Computed values

- La2NiGe2 [C2/m]: r2SCAN volume per atom 23 Å3/atom
- Zr2V3Mo [R-3m]: r2SCAN site-projected magnetic moment of Mo -0.04 Bohr magnetons